Computed values

Q: What does r²SCAN give for Na<sub>4</sub>Ga<sub>3</sub>Si<sub>3</sub>O<sub>12</sub>Br sodalite (300 K)?
A: The κ<sub>L</sub> is 2.6 W m⁻¹ K⁻¹, the phonon thermal conductivity of the isotopically pure crystal is 2.6 W m⁻¹ K⁻¹, the κ<sub>L</sub> at 100 nm grain size is 1.6 W m⁻¹ K⁻¹, the thermal diffusivity due to phonons is 1.4 mm²/s, the constant-volume heat capacity is 1.88 MJ/(m³ K) and the anharmonic phonon line width in % of frequency (heat-capacity-weighted average) is 2.6.

Task: estimate the r²SCAN result for Ba2 Cu1 O8 P2 in C2/m (600 K).
Answer: a-axis lattice thermal conductivity 1.6 W m⁻¹ K⁻¹, LTC along the b-axis 1.9 W m⁻¹ K⁻¹ and lattice part of the thermal conductivity along c 1.3 W m⁻¹ K⁻¹

Q: What does r²SCAN give for ZnGeN2 in I-42d (at 600 K)?
A: The a-axis lattice thermal conductivity is 27 W m⁻¹ K⁻¹, the LTC along the b-axis is 27 W m⁻¹ K⁻¹ and the lattice part of the thermal conductivity along c is 30 W m⁻¹ K⁻¹.

Q: What does r2SCAN+rVV10 give for Ca1 Se4 Y2 in Imma (600 K)?
A: The a-axis lattice thermal conductivity is 2.8 W m⁻¹ K⁻¹, the LTC along the b-axis is 2.0 W m⁻¹ K⁻¹ and the lattice part of the thermal conductivity along c is 2.2 W m⁻¹ K⁻¹.

Q: What does r2SCAN+rVV10 give for Cu1 Mn1 Se4 Sn1 Zn1 in I-4 (300 K)?
A: The a-axis lattice thermal conductivity is 1.4 W m⁻¹ K⁻¹, the LTC along the b-axis is 1.4 W m⁻¹ K⁻¹ and the lattice part of the thermal conductivity along c is 0.85 W m⁻¹ K⁻¹.

Q: What does r²SCAN give for Al1 Ba2 Bi1 O6 in Fm-3m (300 K)?
A: The κ<sub>L</sub> is 5.4 W m⁻¹ K⁻¹, the phonon thermal conductivity of the isotopically pure crystal is 5.4 W m⁻¹ K⁻¹, the κ<sub>L</sub> at 100 nm grain size is 4.2 W m⁻¹ K⁻¹, the thermal diffusivity due to phonons is 2.1 mm²/s, the constant-volume heat capacity is 2.57 MJ/(m³ K) and the anharmonic phonon line width in % of frequency (heat-capacity-weighted average) is 3.1.

Task: estimate the r2SCAN+rVV10 result for Ge1 Te2 in I-42d (300 K).
Answer: a-axis lattice thermal conductivity 1.1 W m⁻¹ K⁻¹, LTC along the b-axis 1.1 W m⁻¹ K⁻¹ and lattice part of the thermal conductivity along c 1.8 W m⁻¹ K⁻¹

Q: What does r2SCAN+rVV10 give for Nd1 Te2 Tl1 in R-3m (300 K)?
A: The a-axis lattice thermal conductivity is 1.3 W m⁻¹ K⁻¹, the LTC along the b-axis is 1.3 W m⁻¹ K⁻¹ and the lattice part of the thermal conductivity along c is 1.1 W m⁻¹ K⁻¹.

Q: What does r2SCAN+rVV10 give for Mo1 S2 Se1 Te1 W1 in P3m1 (600 K) (remark: metallic, and in good metals electrons carry most of the heat; the lattice part leaves out scattering by electrons, so may be too high)?
A: The κ<sub>L</sub> is 20 W m⁻¹ K⁻¹, the phonon thermal conductivity of the isotopically pure crystal is 22 W m⁻¹ K⁻¹, the κ<sub>L</sub> at 100 nm grain size is 12 W m⁻¹ K⁻¹, the thermal diffusivity due to phonons is 10 mm²/s, the constant-volume heat capacity is 1.97 MJ/(m³ K) and the anharmonic phonon line width in % of frequency (heat-capacity-weighted average) is 0.59.

Q: What does r²SCAN give for Rb2GeSi3O9 in P63/m (at 300 K)?
A: The κ<sub>L</sub> is 4.1 W m⁻¹ K⁻¹, the phonon thermal conductivity of the isotopically pure crystal is 4.2 W m⁻¹ K⁻¹, the κ<sub>L</sub> at 100 nm grain size is 3.1 W m⁻¹ K⁻¹, the thermal diffusivity due to phonons is 1.9 mm²/s, the constant-volume heat capacity is 2.13 MJ/(m³ K) and the anharmonic phonon line width in % of frequency (heat-capacity-weighted average) is 1.7.

Task: estimate the r²SCAN result for La4O4Se3 in Amm2 (at 600 K).
Answer: κ<sub>L</sub> 2.3 W m⁻¹ K⁻¹, phonon thermal conductivity of the isotopically pure crystal 2.3 W m⁻¹ K⁻¹, κ<sub>L</sub> at 100 nm grain size 1.9 W m⁻¹ K⁻¹, thermal diffusivity due to phonons 1.2 mm²/s, constant-volume heat capacity 1.90 MJ/(m³ K) and anharmonic phonon line width in % of frequency (heat-capacity-weighted average) 4.0

Task: estimate the r²SCAN result for B1 Ba2 Br1 O3 in P-3m1 (600 K).
Answer: a-axis lattice thermal conductivity 1.2 W m⁻¹ K⁻¹, LTC along the b-axis 1.2 W m⁻¹ K⁻¹ and lattice part of the thermal conductivity along c 0.60 W m⁻¹ K⁻¹